reaction Ru(PhEt)(chd)* → Ru(chd)* + PhEt* on Ru(0001) precovered with 7.5 CO per nm², 1.59 nm² cell, PhEt: ethylbenzene, chd: 1,3-cyclohexadiene
functional: optB88-vdW//rev-vdW-DF2
remark: the same calculation in rev-vdW-DF2 missed its lab check on clean surfaces' barriers; DFT didn't follow the whole path; the saddle is mainly another motion than the bond's breaking
activation barrier from the adsorbed reactant: 1.27 eV

the reaction HCOOH* → CHOH* + O* on Rh(211) precovered with 5.6 Cl per nm², 1.07 nm² cell
functional: RPBE//rev-vdW-DF2
remark: the barrier may be too high, as the path starts above the reactants' lowest state; the reactant is unbound in this method, so this means little
activation barrier from the adsorbed reactant: 2.07 eV